amorphous In-Ga-Zn-O (In:Ga:Zn = 10:1:1), O atom (of a hydroxyl; neighbours In at 2.14 Å (which has 6 O), In at 2.25 Å (6 O), In at 2.30 Å (6 O); H at 0.989 Å; 0.99 Å from the defect) at interstitial H (charge +1; as a hydroxyl; nearest metals In at 2.4 Å, In at 2.6 Å, In at 2.7 Å, In at 2.8 Å and In at 3.1 Å) by r2SCAN with half a core hole (remark: such values missed their lab check; a learned potential made the glass) => chemical shift of the O K absorption edge onset vs. the same atom with the defect absent 2.39 eV, shift of the intensity-weighted mean energy of the O K-edge absorption vs. the same atom with the defect absent 1.77 eV
TiSi2 (Cmcm), V_Ti-H_i pair by r2SCAN + defect scattering theory (remark: not checked against measurements; another form may be the real one) => direction-averaged residual resistivity per atomic percent in the dilute limit 76.2 μΩ cm per at.%, Δρ0,a/c in the dilute limit 60.6 μΩ cm per at.%, Δρ0,b/c in the dilute limit 130 μΩ cm per at.%, c-axis residual resistivity per atomic percent in the dilute limit 38.5 μΩ cm per at.%